{"compound": "CrCmS3", "space_group": "Pnma", "method": "r2SCAN shifted to the HSE06 gap", "refractive index na at 589 nm": 3.90, "refractive index n along [010] at λ = 589 nm": 3.97, "refractive index for 589 nm light polarised parallel to the c-axis": 3.69}
{"compound": "lanthanum copper oxide LaCuO3", "space_group": "P21/c", "method": "r2SCAN shifted to the HSE06 gap", "principal index of refraction at λ = 589 nm with vibration direction 6° from c": 2.16, "refractive index n along [010] at λ = 589 nm": 2.44, "principal refractive index at 589 nm (axis close to the bc-plane normal)": 2.64}
{"compound": "cobalt iron aluminum selenide CoFeAlSe4", "space_group": "P4122", "method": "r2SCAN shifted to the HSE06 gap", "refractive index for 589 nm light polarised normal to the c axis": 3.47, "refractive index for 589 nm light polarised parallel to the c-axis": 3.63}
{"compound": "cesium cerium manganese oxide CsCeMnO3", "space_group": "Cmcm", "method": "r2SCAN+U shifted to the HSE06 gap", "refractive index na at 589 nm": 1.96, "refractive index n along [010] at λ = 589 nm": 1.83, "refractive index for 589 nm light polarised parallel to the c-axis": 1.92}
{"compound": "rubidium magnesium protactinium oxide Rb3Mg2PaO6", "space_group": "C2/m", "method": "r2SCAN shifted to the HSE06 gap", "n(589 nm, E ⊥ ab)": 1.80, "refractive index n along [010] at λ = 589 nm": 1.84, "refractive index na at 589 nm": 1.84}
{"compound": "KNp(AsO4)2", "space_group": "C2/m", "method": "r2SCAN shifted to the HSE06 gap", "refractive index at 589 nm for light polarized at 34° to a": 1.81, "refractive index n along [010] at λ = 589 nm": 1.82, "principal index of refraction at λ = 589 nm with vibration direction 35° from c": 1.90}
{"compound": "PaI4F", "space_group": "I4/m", "method": "r2SCAN+rVV10 shifted to the HSE06 gap", "refractive index for 589 nm light polarised normal to the c axis": 2.53, "refractive index for 589 nm light polarised parallel to the c-axis": 1.87}
{"compound": "TlPbDyBr6", "space_group": "P-31c", "method": "r2SCAN+rVV10 shifted to the HSE06 gap", "refractive index for 589 nm light polarised normal to the c axis": 2.09, "refractive index for 589 nm light polarised parallel to the c-axis": 2.04}
{"compound": "Cs2Rb2Sb2O5", "space_group": "Cm", "method": "r2SCAN+rVV10 shifted to the HSE06 gap", "refractive index at 589 nm for light polarized at 20° to a": 1.81, "refractive index n along [010] at λ = 589 nm": 1.88, "principal index of refraction at λ = 589 nm with vibration direction 29° from c": 1.89}
{"compound": "cesium silver tantalum sulfide Cs2AgTaS4", "space_group": "Fddd", "method": "r2SCAN+rVV10 shifted to the HSE06 gap", "refractive index na at 589 nm": 2.25, "refractive index n along [010] at λ = 589 nm": 2.15, "refractive index for 589 nm light polarised parallel to the c-axis": 2.13}
{"compound": "cesium silver cadmium fluoride Cs3Ag2CdF9", "space_group": "P-3m1", "method": "r2SCAN shifted to the HSE06 gap", "refractive index for 589 nm light polarised normal to the c axis": 0.17, "refractive index for 589 nm light polarised parallel to the c-axis": 0.29}
{"compound": "orthorhombic CsPbCl3", "space_group": "Pnma", "method": "r2SCAN+rVV10 shifted to the HSE06 gap", "refractive index na at 589 nm": 1.98, "refractive index n along [010] at λ = 589 nm": 2.00, "refractive index for 589 nm light polarised parallel to the c-axis": 1.97}
{"compound": "Pb8Zr5Ti3O24", "space_group": "Pm", "method": "r2SCAN shifted to the HSE06 gap", "principal index of refraction at λ = 589 nm with vibration direction 40° from c": 2.40, "refractive index n along [010] at λ = 589 nm": 2.43, "refractive index at 589 nm for light polarized at 41° to a": 2.46}
{"compound": "thallium indium titanium bromide Tl2InTiBr6", "space_group": "P-1", "method": "r2SCAN+U+rVV10 shifted to the HSE06 gap", "refractive index n at 22° from [010] (λ = 589 nm)": 2.33, "principal index of refraction at λ = 589 nm with vibration direction 51° from c": 2.40, "refractive index at 589 nm for light polarized at 53° to a": 2.41}
{"compound": "KYP2S6", "space_group": "P-1", "method": "r2SCAN shifted to the HSE06 gap", "refractive index n at 49° from [010] (λ = 589 nm)": 2.23, "refractive index at 589 nm for light polarized at 35° to a": 2.32, "principal index of refraction at λ = 589 nm with vibration direction 38° from c": 2.45}
{"compound": "potassium gadolinium manganese sulfide KGdMnS3", "space_group": "Cmcm", "method": "r2SCAN+rVV10 shifted to the HSE06 gap", "refractive index na at 589 nm": 2.37, "refractive index n along [010] at λ = 589 nm": 2.15, "refractive index for 589 nm light polarised parallel to the c-axis": 2.40}
{"compound": "C6H10CdCl4N2", "space_group": "P21/c", "method": "r2SCAN+rVV10 shifted to the HSE06 gap", "refractive index n along [010] at λ = 589 nm": 1.77, "refractive index approximately perpendicular to (001) at a wavelength of 589 nm": 1.78, "refractive index at 589 nm for light polarized at 7° to a": 1.86}
{"compound": "Tl3AcAs2O6", "space_group": "P-3m1", "method": "r2SCAN shifted to the HSE06 gap + spin-orbit coupling", "refractive index for 589 nm light polarised normal to the c axis": 2.25, "refractive index for 589 nm light polarised parallel to the c-axis": 2.35}
{"compound": "Na3Rh3GeO8", "space_group": "R-3m", "method": "r2SCAN shifted to the HSE06 gap", "refractive index for 589 nm light polarised normal to the c axis": 2.34, "refractive index for 589 nm light polarised parallel to the c-axis": 1.99}
{"compound": "Sr3SnBr4F4", "space_group": "P4mm", "method": "r2SCAN shifted to the HSE06 gap", "refractive index for 589 nm light polarised normal to the c axis": 1.99, "refractive index for 589 nm light polarised parallel to the c-axis": 1.90}
{"compound": "monoclinic SiP2O7", "space_group": "P21/c", "method": "r2SCAN shifted to the HSE06 gap", "refractive index n along [010] at λ = 589 nm": 1.59, "refractive index for 589 nm light polarised parallel to the c-axis": 1.60, "refractive index na at 589 nm": 1.61}
{"compound": "calcium aluminum oxide CaAl2O4", "space_group": "P21/m", "method": "r2SCAN shifted to the HSE06 gap", "refractive index na at 589 nm": 1.72, "refractive index n along [010] at λ = 589 nm": 1.73, "n(589 nm, E ⊥ ab)": 1.75, "experiment": "CaAl2O4 (P21/c): refractive index = 1.643 (at 589 nm)"}
{"compound": "bismuth mercury iodide BiHgI", "space_group": "C2/m", "method": "r2SCAN+rVV10 shifted to the HSE06 gap", "refractive index at 589 nm for light polarized at 17° to a": 3.27, "refractive index n along [010] at λ = 589 nm": 4.00, "principal index of refraction at λ = 589 nm with vibration direction 11° from c": 4.49}
{"compound": "Sr2Ni(SeO3)3", "space_group": "P-1", "method": "r2SCAN+U shifted to the HSE06 gap", "refractive index at 589 nm for light polarized at 48° to a": 1.83, "refractive index n at 45° from [010] (λ = 589 nm)": 1.86, "principal index of refraction at λ = 589 nm with vibration direction 46° from c": 1.88}
{"compound": "C8H4F4N2O", "space_group": "P-1", "method": "r2SCAN+rVV10 shifted to the HSE06 gap", "principal index of refraction at λ = 589 nm with vibration direction 39° from c": 1.44, "refractive index n at 13° from [010] (λ = 589 nm)": 1.82, "refractive index at 589 nm for light polarized at 49° to a": 2.00}
{"compound": "Ba8Sb5Cl", "space_group": "I-4", "method": "r2SCAN+rVV10 shifted to the HSE06 gap", "refractive index for 589 nm light polarised normal to the c axis": 4.49, "refractive index for 589 nm light polarised parallel to the c-axis": 4.29}
{"compound": "strontium bismuth sulfide Sr2Bi2S5", "space_group": "P-3m1", "method": "r2SCAN+rVV10 shifted to the HSE06 gap", "refractive index for 589 nm light polarised normal to the c axis": 3.22, "refractive index for 589 nm light polarised parallel to the c-axis": 2.92}
{"compound": "rubidium sodium thallium chloride RbNa2Tl3Cl6", "space_group": "C2/m", "method": "r2SCAN+rVV10 shifted to the HSE06 gap", "refractive index at 589 nm for light polarized at 48° to a": 1.89, "refractive index n along [010] at λ = 589 nm": 1.90, "principal index of refraction at λ = 589 nm with vibration direction 34° from c": 1.92}
{"compound": "cadmium chromium plutonium oxide CdCrPuO6", "space_group": "P-31c", "method": "r2SCAN shifted to the HSE06 gap", "refractive index for 589 nm light polarised normal to the c axis": 2.38, "refractive index for 589 nm light polarised parallel to the c-axis": 1.87}
{"compound": "NpOBr", "space_group": "P4/nmm", "method": "r2SCAN+rVV10 shifted to the HSE06 gap", "refractive index for 589 nm light polarised normal to the c axis": 2.37, "refractive index for 589 nm light polarised parallel to the c-axis": 2.23}
{"compound": "calcium bismuth phosphide Ca6Bi3P", "space_group": "P21/c", "method": "r2SCAN+rVV10 shifted to the HSE06 gap", "refractive index at 589 nm for light polarized at 4° to a": 3.80, "refractive index n along [010] at λ = 589 nm": 4.09, "refractive index approximately perpendicular to (001) at a wavelength of 589 nm": 4.11}
{"compound": "sodium barium osmium oxide NaBa3OsO6", "space_group": "R-3c", "method": "r2SCAN shifted to the HSE06 gap", "refractive index for 589 nm light polarised normal to the c axis": 2.16, "refractive index for 589 nm light polarised parallel to the c-axis": 2.21}